Calculated properties

At the DD-PBE0 on HSE06 geometries level, an In–Zn defect pair (In_Ga–Zn_Ga) in monoclinic Ga2O3 (charge 0, spin 1/2, on the Ga site with 4 O at a mean 1.84 Å and the Ga site with 6 O at a mean 2.00 Å, about Cs symmetry, nucleus: Ga with 6 O at 1.92 to 2.08 Å, 2.05 Å from the atom with the most spin, mean of 2 alike) shows an e²qQ/h for ⁶⁹Ga of 15.1 MHz and an atomic spin population (Voronoi partitioning) of -0.006 electrons.
According to hybrid DFT (HSE06), a Fe–Zn defect pair (Fe_Ga–Zn_Ga) in wurtzite GaN (space group P63mc) (charge -1, spin 5/2, about Cs symmetry, nucleus: Ga with 4 N at 1.91 to 1.96 Å, 3.19 Å from the atom with the most spin, mean of 2 alike) has an e²qQ/h for ⁶⁹Ga of -11.1 MHz, an asymmetry parameter η of 0.10, an atomic spin population (Voronoi partitioning) of 0.008 electrons, a PAW-sphere s spin population of the atom of 0.002 electrons, a p contribution to the site's PAW-sphere spin magnetisation of 0.004 electrons and an atomic d spin population ρ_d (PAW sphere) of 0.003 electrons.
At the PBEsol on HSE06 geometries level, Rh on Ga's site in InGaZnO4 (space group P2/m) (Ga and Zn ordered in rows, charge 0, spin 1, about Cs symmetry, nucleus: Ga with 5 O at 1.87 to 2.19 Å, 3.35 Å from the atom with the most spin, mean of 2 alike) shows an e²qQ/h for ⁶⁹Ga of 9.71 MHz and an atomic spin population (Voronoi partitioning) of 0.010 electrons.
At the r2SCAN on HSE06 geometries level, C on O's site next to Ga on In's site in bixbyite In2O3 (space group Ia-3) (charge +3, spin 1/2, on the In site with 6 O at a mean 2.19 Å, about C1 symmetry, nucleus: Ga with 3 O at 1.85 to 1.86 Å and 1 C at 1.91 Å, part of the defect, 3.31 Å from the atom with the most spin) (remark: probably depends on the cell's size) shows an e²qQ/h for ⁶⁹Ga of 37.0 MHz and an atomic spin population (Voronoi partitioning) of 0.024 electrons.
According to hybrid DFT (HSE06), a F–Ga defect pair (F_O–Ga_Zr) in monoclinic ZrO2 (charge +1, spin 1/2, on the O site with 3 Zr at a mean 2.09 Å, about C1 symmetry, nucleus: Ga with 5 O at 1.90 to 2.12 Å, part of the defect, 2.12 Å from the atom with the most spin) (remark: a lower, rearranged state exists; the sign means little, as η is near 1) has an e²qQ/h for ⁶⁹Ga of 21.9 MHz and an asymmetry parameter η of 0.96.
At the hybrid DFT (HSE06) level, a Ga–Li defect pair (Ga_Al–Li_Al) in wurtzite AlN (charge -1, spin 1/2, about Cs symmetry, nucleus: Ga with 4 N at 1.92 to 1.97 Å, part of the defect, 1.93 Å from the atom with the most spin) shows an e²qQ/h for ⁶⁹Ga of 17.6 MHz, an asymmetry parameter η of 0.35, an atomic spin population (Voronoi partitioning) of -0.006 electrons, a PAW-sphere s spin population of the atom of -0.005 electrons, a p contribution to the site's PAW-sphere spin magnetisation of -0.011 electrons and an atomic d spin population ρ_d (PAW sphere) of 0.008 electrons.